interstitial nitrogen impurity just beneath the (111) face of rhodium, 1.8 N atoms/nm², lowest-energy site 2.15–4.3 Å below the surface | rev-vdW-DF2 | vibrational frequency of N in the fixed host (lowest of three modes) 479 cm⁻¹ | vibrational frequency of N in the fixed host (middle of three modes) 479 cm⁻¹ | vibrational frequency of N in the fixed host (highest of three modes) 501 cm⁻¹
N absorbed interstitially below the stepped Ir(211) surface, 1.4 N atoms/nm², lowest-energy site 2.15–4.3 Å below the surface | rev-vdW-DF2 | vibrational frequency of N in the fixed host (lowest of three modes) 685 cm⁻¹ | vibrational frequency of N in the fixed host (middle of three modes) 705 cm⁻¹ | vibrational frequency of N in the fixed host (highest of three modes) 750 cm⁻¹
excess nitrogen atom in a-WSi2, in one cell, at the most stable site, with nearby atoms Si 1.78, Si 1.80, Si 1.81, W 2.24 Å away | r²SCAN (remark: a learned potential made the glass) | vibrational frequency of N in the fixed host (lowest of three modes) 447 cm⁻¹ | vibrational frequency of N in the fixed host (middle of three modes) 620 cm⁻¹ | vibrational frequency of N in the fixed host (highest of three modes) 697 cm⁻¹
transition state for diffusion of N into the stepped Mo(321) surface, N coverage 1.8 atoms/nm², between the most stable subsurface sites at depths of up to 2.15 Å and 2.15–4.3 Å | rev-vdW-DF2 | vibrational frequency of N in the fixed host (lower of two modes across the path) 630 cm⁻¹ | vibrational frequency of N in the fixed host (higher of two modes across the path) 664 cm⁻¹
transition state for diffusion of N into the Al-terminated θ-CuAl2(001) surface, N coverage 1.4 atoms/nm², between the most stable subsurface sites at depths of up to 2.15 Å and 2.15–5 Å | rev-vdW-DF2 | vibrational frequency of N in the fixed host (lower of two modes across the path) 486 cm⁻¹ | vibrational frequency of N in the fixed host (higher of two modes across the path) 561 cm⁻¹
adsorbed N atom on the W(110) surface, 1.8 N atoms per nm², energetically preferred site | rev-vdW-DF2 | vibrational frequency of N in the fixed host (lowest of three modes) 268 cm⁻¹ | vibrational frequency of N in the fixed host (middle of three modes) 483 cm⁻¹ | vibrational frequency of N in the fixed host (highest of three modes) 573 cm⁻¹
transition state for diffusion of N into the ferromagnetic Co(0001) surface, 2.1 N/nm², most stable surface site ↔ most stable subsurface site within the top 2.15 Å | rev-vdW-DF2 | vibrational frequency of N in the fixed host (lower of two modes across the path) 729 cm⁻¹ | vibrational frequency of N in the fixed host (higher of two modes across the path) 731 cm⁻¹
subsurface interstitial N under the Si-terminated NiSi2(111) surface, 2.0 N atoms/nm², most stable site up to 2.58 Å deep | rev-vdW-DF2 (remark: a whole plane shifted sideways, so it may depend on the slab's size) | vibrational frequency of N in the fixed host (lowest of three modes) 400 cm⁻¹ | vibrational frequency of N in the fixed host (middle of three modes) 658 cm⁻¹ | vibrational frequency of N in the fixed host (highest of three modes) 750 cm⁻¹